Simulation summary

Q: What does DFT-r2SCAN give for Cr₅B₄ [No. 115] (remark: the magnetic order is undecided)?
A: The largest local moment is 1.69 μB, the μ0M is 0.11 T, the magnitude of the spin polarization at the Fermi level is 11 % and the energy advantage of parallel spin alignment over the best alternative arrangement is -33 meV per magnetic atom.

Q: What does r²SCAN+rVV10 give for NbAuMnS₄ [No. 156]?
A: The largest local moment is 3.15 μB, the μ0M is 0.00 T, the magnitude of the spin polarization at the Fermi level is 0.00 % and the energy advantage of parallel spin alignment over the best alternative arrangement is -6 meV per magnetic atom.

Q: What does DFT-r2SCAN give for LaFeSi2 [Cmcm]?
A: The largest local moment is 2.28 μB, the μ0M is 0.00 T, the magnitude of the spin polarization at the Fermi level is 0.00 % and the energy advantage of parallel spin alignment over the best alternative arrangement is -22 meV per magnetic atom.

Q: What does DFT-r2SCAN give for Ti₃Y₂B₂ [No. 10] (remark: the magnetic order is undecided)?
A: The largest local moment is 0.87 μB, the μ0M is 0.18 T and the magnitude of the spin polarization at the Fermi level is 1 %.

Q: What does DFT-r2SCAN give for CaNb2S6 [P-1]?
A: The largest local moment is 0.29 μB, the μ0M is 0.00 T, the magnitude of the spin polarization at the Fermi level is 0.00 % and the energy advantage of parallel spin alignment over the best alternative arrangement is -9 meV per magnetic atom.

Q: What does r²SCAN+rVV10 give for MoNbCo₂S₆ [No. 156] (remark: the magnetic order is undecided)?
A: The largest local moment is 2.20 μB, the μ0M is 0.07 T and the energy advantage of parallel spin alignment over the best alternative arrangement is -30 meV per magnetic atom.

Task: estimate the r²SCAN+rVV10 result for RuBi₂O₅ [No. 14] (remark: the magnetic order is undecided).
Answer: largest local moment 1.06 μB, μ0M 0.23 T, magnitude of the spin polarization at the Fermi level 100 % and energy advantage of parallel spin alignment over the best alternative arrangement 1 meV per magnetic atom

Task: estimate the DFT-r2SCAN result for Mn₂C [No. 58].
Answer: largest local moment 2.55 μB, μ0M 1.95 T, magnitude of the spin polarization at the Fermi level 13 % and energy advantage of parallel spin alignment over the best alternative arrangement 75 meV per magnetic atom

Task: estimate the DFT-r2SCAN result for Ni2Pd3 [I4/mmm].
Answer: largest local moment 1.03 μB, μ0M 0.51 T, magnitude of the spin polarization at the Fermi level 77 % and energy advantage of parallel spin alignment over the best alternative arrangement 9.7 meV per magnetic atom

Q: What does DFT-r2SCAN give for Zn₂NiCa₂P₃ [No. 194] (remark: the magnetic order is undecided)?
A: The largest local moment is 0.25 μB, the μ0M is 0.02 T, the magnitude of the spin polarization at the Fermi level is 55 % and the energy advantage of parallel spin alignment over the best alternative arrangement is 0.0 meV per magnetic atom.

Q: What does DFT-r2SCAN give for Cr₃LiN₄ [No. 194]?
A: The largest local moment is 0.74 μB, the μ0M is 0.00 T, the magnitude of the spin polarization at the Fermi level is 0.00 % and the energy advantage of parallel spin alignment over the best alternative arrangement is -11 meV per magnetic atom.

Q: What does r²SCAN+rVV10 give for CoMo₂As₃ [No. 166] (remark: the magnetic order is undecided)?
A: The largest local moment is 0.35 μB, the μ0M is 0.00 T, the magnitude of the spin polarization at the Fermi level is 0.00 % and the energy advantage of parallel spin alignment over the best alternative arrangement is -2 meV per magnetic atom.

Q: What does r²SCAN+U give for IrNi₃O₆ [No. 146]?
A: The largest local moment is 1.59 μB and the μ0M is 0.35 T.

Q: What does DFT-r2SCAN give for Pd₁₂Co₃Ti₄Sc [No. 99] (remark: the magnetic order is undecided)?
A: The largest local moment is 1.83 μB, the μ0M is 0.12 T, the magnitude of the spin polarization at the Fermi level is 65 % and the energy advantage of parallel spin alignment over the best alternative arrangement is 0.0 meV per magnetic atom.

Q: What does DFT-HSE06 give for MnLi₆O₄ [No. 137]?
A: The largest local moment is 3.97 μB, the μ0M is 0.00 T and the energy advantage of parallel spin alignment over the best alternative arrangement is -2 meV per magnetic atom.

Task: estimate the r²SCAN+U+rVV10 result for InCoF₇ [No. 15] (remark: the magnetic order is undecided).
Answer: largest local moment 0.77 μB, μ0M 0.10 T and energy advantage of parallel spin alignment over the best alternative arrangement 0.0 meV per magnetic atom